[optB86b-vdW] Au (Fm-3m): single-crystal elastic constant C44 = 32.58 GPa, Voigt-Reuss-Hill Poisson ratio ν_VRH = 0.434, polycrystalline P-wave velocity = 3.175 km s⁻¹, transverse acoustic velocity v_T in polycrystalline form = 1.080 km s⁻¹, Θ_D (elastic) = 141.0 K [expt.: C44 = 42.3 GPa (single crystal, 298 K), Poisson's ratio = 0.42 (fcc, as drawn), longitudinal speed of sound = 3.24 km/s (approximate), transverse speed of sound = 1200 m/s (293 K, hard-drawn), Debye temperature = 165 K (fcc)]